Computed values

Crystal & Space group & Functional & Result \\
\hline
MgTa3Os4 & I4/mmm & r²SCAN & E_form -0.40 eV atom⁻¹ \\
Bi8PtSi7O28 & P1 & r²SCAN & incompressibility 50 GPa \\